DFT results

[r2SCAN] Zr4PtPd3Si4 (Pm), Sc substituting for Zr (site 2 of 4), 1 in 8 (remark: doubtful: it includes the strain energy of another functional's geometry): energy of substitution = 0.10 eV
[PET-MAD-S 1.6 (machine-learned potential)] In4NP2Sb (P-4m2), As_{P}, substituted fraction x = 1/8: energy of substitution = 0.05 eV